InBN2 [P-4m2, No. 115], (110) plane strained biaxially by +1.5% | DFT-r2SCAN (remark: without LO-TO splitting) | highest-frequency Γ mode without LO–TO splitting: 881 cm^-1
ScCo4Zn [F-43m, No. 216], +1.5% strain applied along the [111] axis | DFT-r2SCAN | average DOS within approximately ±0.2 eV of the Fermi level: 0.958 states/eV per atom | spin polarization near EF: -53.56 % | maximum local spin moment: 1.757 μB | elastic strain energy: 1.094 meV atom⁻¹ | uniaxial stress σ (positive in tension): 1.999 GPa
ordered Mg0.75Cd0.25S [P-4m2, No. 115] | PBE0-1/3 | mean atomic volume: 23.2 Å^3/atom
Na2H4O2BrI [Pmm2] | DFT-r2SCAN (remark: doubtful) | directional harmonic mean hole mass ⟨1/mh*⟩⁻¹: 1.062 mₑ
TiPt5 [Cmmm, No. 65] | DFT-r2SCAN | computed bandgap energy: 0.00 eV
alpha-SrSi2 | DFT-r2SCAN | Voigt–Reuss–Hill shear modulus: 35.30 GPa | Hill-averaged Young's modulus: 89.38 GPa | single-crystal elastic constant C11: 91.08 GPa | single-crystal elastic constant C12: 49.93 GPa | single-crystal elastic constant C44: 50.68 GPa | maximum zone-centre phonon frequency ω_max of the modelled cell: 410.3 cm^-1
Zn2Si2PAs3 [C2], +2% biaxial strain in the (001) plane | DFT-HSE06 | computed smallest direct gap: 1.840 eV
PtSi [P4/nmm, No. 129] | MS1 | average DOS within approximately ±0.2 eV of the Fermi level: 0.122 states/eV per atom
SrAl2S4 [I422, No. 97], (110) plane strained biaxially by +0.8% | PET-OMat-S (machine-learned potential) | elastic strain energy: 0.851 meV atom⁻¹ | average in-plane stress (tensile positive): 0.698 GPa
RuGa2 [Fddd], at 6 GPa | AM05 (remark: doubtful: the gap is so narrow that the bands may be crossed or inverted) | computed bandgap energy: 0.13 eV [measured: RuGa2 (Fddd) at ambient pressure: band gap 0.42 eV (thermal gap)]
MoCuAl2 [P4/mmm, No. 123] | DFT-HSE06 | computed bandgap energy: 0.00 eV
Sn4Ge2SeS5 [Cm] | DFT-PBEsol | mean atomic volume: 22.7 Å^3/atom